Calculated properties

| compound | case | method | remark | N 1s initial-state shift referenced to the same atom without the defect [eV] | final-state contribution to the N 1s core-level shift relative to the same atom without the defect [eV] |
|---|---|---|---|---|---|
| SiO2/GaN structure with polar interfaces | N atom (bonded to 4 Ga at 1.87 to 1.98 Å; 2.0 Å from the defect's centre; 1.6 Å into the GaN from the interface at the Ga face (0001) of GaN) at a Ga dangling bond (backed by three N) (charge 0; spin moment 1 μB; 0.7 Å into the GaN from the interface at the Ga face (0001) of GaN) in a stack | PBEsol ΔSCF on HSE06 geometries | atoms' shifts narrowly missed their lab check; one small model of the interface | 0.10 | -0.14 |